Simulation summary

- Mn9Cu3CN2 [P-3m1]: r2SCAN (remark: doubtful: it includes the strain energy of another functional's geometry) formation energy -0.1 eV/atom
- (010) NiFe surface [Cmmm], 21.5 Å film: PBE work function 4.6 eV
- Pt2In3Sn [R3m]: LDA density of states within about 0.4 eV of the Fermi level 0.393 states/eV per atom
- ordered In0.25Al0.25Ga0.5As0.75Sb0.25 [Cm]: PBEsol bulk modulus 60 GPa